Compound, Symmetry, Case, Functional, Remark, Highest Γ-point phonon frequency [1/cm]
rock-salt LaAs, -, "(001) biaxial strain, ε = +1.5%", SevenNet-l3i5 (machine-learned potential), without LO-TO splitting, 109
Ge7Si, Amm2, sheared by +6.75% between the [001] and [100] axes, GGA-PBE, without LO-TO splitting, 380